DFT results

## LaHfBiO6 [P312, trigonal]
HSE06 results
remark: doubtful
hole mass (harmonic mean over directions): 3.159 m_e